According to DFT (PBEsol), ordered Hf0.25Zr0.25Ti0.5Si2 (space group Cm) (remark: doubtful: it includes the strain energy of another functional's geometry) has a formation enthalpy of -0.67 eV atom⁻¹.
At the revPBE level, Ni3AuSn2 (space group P-3m1) (remark: doubtful: it includes the strain energy of another functional's geometry) shows a formation enthalpy of -0.10 eV atom⁻¹.